DFT results

a free-standing (001) film of 6 cation layers cut from polar orthorhombic (Pca21) HfO2, polar axis c, with 1 × (Cl⁻ added on the positive face and H⁺ added on the negative face) per 26 Å² cell / r2SCAN+rVV10 (remark: not checked against measurements) / mean bond length in cation layer 1 (counted from the polarization's positive face) 2.097 Å / mean bond length in cation layer 2 (counted from the polarization's positive face) 2.144 Å / mean bond length in cation layer 3 (counted from the polarization's positive face) 2.132 Å / mean bond length in cation layer 4 (counted from the polarization's positive face) 2.132 Å / mean bond length in cation layer 5 (counted from the polarization's positive face) 2.132 Å / mean bond length in cation layer 6 (counted from the polarization's positive face) 2.096 Å
amorphous multicomponent oxide with In, Ga and Zn cations in a mole ratio of 3:2:1, O atom (bonded to 3 Ga at 1.86 to 1.88 Å), pristine, quenched model 2 / LAK on r2SCAN geometries (remark: such values missed their lab check; a learned potential made the glass) / quadrupole coupling C_Q of ¹⁷O 3.85 MHz
CHCC* dissociation into CH* and C2* on Ru(10-15) / rev-vdW-DF2 (remark: not checked against measurements) / reaction energy (each species adsorbed separately) -0.59 eV
an extra Al atom in amorphous GeO2, charge +1, mean over cells / HSE06 on r2SCAN geometries (remark: not checked against measurements; a learned potential made the glass; a lower path may be missing) / barrier to migrate 10 Å from its lowest site 3.90 eV
a C dangling bond (backed by three Si) near the interface of SiO2 on the polar faces of 4H-SiC (model 2), 0.9 Å into the 4H-SiC from interface 2, the C face, (000-1), of 4H-SiC against SiO2 / HSE06 (remark: one site in one model) / net spin moment (charge state +1) 0.00 μB / length of the C atom's shortest bond, to Si (charge state +1) 1.858 Å / intrinsic atomic orbital (IAO) charge of the C atom (charge state +1) -0.57 e
conversion of adsorbed CH2CHCH2 and adsorbed oxygen into adsorbed CH2CHCH and adsorbed OH on Rh(111) / r2SCAN+rVV10//rev-vdW-DF2 (remark: the same calculation in rev-vdW-DF2 missed its lab check; the slab's lower magnetic state isn't used) / activation barrier from the separately adsorbed reactants 1.54 eV
IrAl(110) slab with one Ge atom substituted at the Al site 4.4 Å below its Al/Ir-terminated surface / RPBE on rescaled rev-vdW-DF2 geometries (remark: the same calculation in rev-vdW-DF2 missed its lab check on pure metals) / substitution energy (Ge taken from solid Ge, Al returned to solid Al) 2.10 eV
gas-phase dissociative electron attachment e⁻ + GeMe3(NC4H8) → GeMe2(NC4H8) + CH3⁻, ligand: pyrrolidino / ωB97M-V//ωB97X-D3(BJ) (remark: not checked against measurements) / thermochemical threshold energy at 0 K 3.27 eV
gas-phase reaction [La(iPr)3]2 → 2 La(iPr)3 / ωB97M(2)//PBE0-D3(BJ) (remark: not checked against measurements) / dissociation enthalpy at 298 K 170.6 kJ/mol
the reaction Ta(NH3)Br3* → TaBr3* + NH3* on N-terminated ε-TaN(10-11) / harmonic transition-state theory on RPBE//rev-vdW-DF2 / log10 of the forward rate constant in s⁻¹ (200 °C) 6.5 / log10 of the forward rate constant in s⁻¹ (300 °C) 7.8 / log10 of the forward rate constant in s⁻¹ (400 °C) 8.8 / log10 of the backward rate constant in s⁻¹ (300 °C, per site at unit coverages) 4.0
HZO (Pc, #7), Sc_Hf–H_i complex, polar orthorhombic phase, Hf and Zr in alternate (001) planes, charge +1, C1 symmetry, atom: the defect's H, with 1 O, 1 Sc and 1 Zr as neighbours / r²SCAN / on-site force constant (stiffest axis, with all other atoms held) 43.0 eV/Å² / on-site force constant (middle axis, with all other atoms held) 3.31 eV/Å² / on-site force constant (softest axis, with all other atoms held) 2.28 eV/Å² / harmonic zero-point energy with H less that with D 91 meV
ZrF4···CH3OH precursor complex on the gas-phase protolysis pathway to Zr(CH3O)F3 + HF, singlet state / ωB97X-D3(BJ) / entropy at 298 K and 1 bar relative to the separated reactants -131.3 J/(mol K) / total Hirshfeld charge on the first reactant's atoms -0.25 e